First-principles data

* ligand exchange [Cu(H<sub>2</sub>O)<sub>4</sub>]⁺ + CH<sub>4</sub>N<sub>2</sub>S → [Cu(CH<sub>4</sub>N<sub>2</sub>S)(H<sub>2</sub>O)<sub>3</sub>]⁺ + H<sub>2</sub>O in water, ligand, in any protonation state: thiourea: ωB97M-V/C-PCM//B3LYP-D4 with no outer waters (remark: the same calculation in ωB97M-V/SMD missed its lab check) log10 of the binding constant at 25 °C 6.7